HgGa₂O₄ (space group Pnma, #62), temperature: 300; hybrid DFT (HSE06); lattice thermal conductivity (LTC) along the highest-LTC direction, HSE06-BTE, 300 K 13.05 W/m-K; average isotopically pure lattice thermal conductivity at 300 K (BTE, HSE06) 7.04 W/m-K; relative contribution of four-phonon processes to the scattering of heat-carrying modes at 300 K, from the Boltzmann transport equation with HSE06 6.0 %; mean free path above which phonons carry half of the heat at 300 K (Boltzmann transport, HSE06) 24.1 nm; lattice thermal conductivity κa at 300 K (Boltzmann transport, HSE06 hybrid functional) 4.25 W/m-K; phononic thermal conductivity κph parallel to the crystallographic b axis at 300 K from the BTE at the HSE06 level 13.05 W/m-K
zinc-blende ZnS (space group F-43m), temperature: 300; hybrid DFT (HSE06); lattice thermal conductivity (LTC) along the highest-LTC direction, HSE06-BTE, 300 K 35.46 W/m-K; average isotopically pure lattice thermal conductivity at 300 K (BTE, HSE06) 39.56 W/m-K; relative contribution of four-phonon processes to the scattering of heat-carrying modes at 300 K, from the Boltzmann transport equation with HSE06 17.0 %; mean free path above which phonons carry half of the heat at 300 K (Boltzmann transport, HSE06) 305.5 nm; lattice thermal conductivity κa at 300 K (Boltzmann transport, HSE06 hybrid functional) 35.46 W/m-K; phononic thermal conductivity κph parallel to the crystallographic b axis at 300 K from the BTE at the HSE06 level 35.46 W/m-K; vs measured: thermal conductivity = 0.26 W/(cm K) (zincblende, 300 K)
ZnNi₂O₄ (space group I4₁/amd, #141), temperature: 300; hybrid DFT (HSE06) (remark: without scattering by spins); lattice thermal conductivity (LTC) along the highest-LTC direction, HSE06-BTE, 300 K 30.12 W/m-K; average isotopically pure lattice thermal conductivity at 300 K (BTE, HSE06) 28.62 W/m-K; lattice thermal conductivity κa at 300 K (Boltzmann transport, HSE06 hybrid functional) 30.12 W/m-K; phononic thermal conductivity κph parallel to the crystallographic b axis at 300 K from the BTE at the HSE06 level 30.12 W/m-K; component of the lattice thermal conductivity tensor along c at 300 K (DFT-HSE06, BTE) 22.49 W/m-K
Hg₂Ga₄GeSiP₈ (space group P-42m, #111); hybrid DFT (HSE06); lattice thermal conductivity (LTC) along the highest-LTC direction, HSE06-BTE, 300 K 14.77 W/m-K; HSE06 lattice thermal conductivity for 50 nm grains normalized to the bulk value at 300 K 28 %